Q: What does r2SCAN + T-matrix and Boltzmann transport give for Ga-site Mg in GaInZnO4 [#160] (ordered model, charge -1, no free-carrier scattering, 1e20 defects/cm³) (remark: this method missed its lab check on dopants that give free carriers; the defect's scattering is probably a little low; the real, disordered material conducts heat much less well)?
A: The mean phonon-defect scattering rate τ⁻¹ at 1.5 THz from the force-constant perturbation V_K alone is 0.25 ns⁻¹ and the mean phonon-defect scattering rate τ⁻¹ at 2 THz from the force-constant perturbation V_K alone is 0.84 ns⁻¹.

Q: What does HSE06 (partly with r2SCAN force constants) + T-matrix and Boltzmann transport give for Ga-site La in α-Ga2O3 (neutral, La relaxed off the site, 1e20 defects/cm³) (remark: the same calculation in r2SCAN missed its lab check; the change in the bonds probably reaches beyond the atoms calculated)?
A: The mean phonon-defect scattering rate τ⁻¹ at 1.5 THz from the force-constant perturbation V_K alone is 1.2 ns⁻¹, the mean phonon-defect scattering rate τ⁻¹ at 2 THz from the force-constant perturbation V_K alone is 4.8 ns⁻¹, the mean phonon-defect scattering rate τ⁻¹ at 3 THz from the force-constant perturbation V_K alone is 64 ns⁻¹, the mean phonon-defect scattering rate τ⁻¹ at 4 THz from the force-constant perturbation V_K alone is 100 ns⁻¹, the mean phonon-defect scattering rate τ⁻¹ at 6 THz from the force-constant perturbation V_K alone is 73 ns⁻¹ and the mean phonon-defect scattering rate τ⁻¹ at 8 THz from the force-constant perturbation V_K alone is 150 ns⁻¹.